Computed values

| Compound | Space group | Theory | C11 [GPa] | C12 [GPa] | C13 [GPa] | C22 [GPa] | C23 [GPa] | C33 [GPa] |
|---|---|---|---|---|---|---|---|---|
| FeMgO₁₂P₄ | C2/c | r²SCAN+U | 91.8 | 36.1 | 42.8 | 143 | 64.9 | 117 |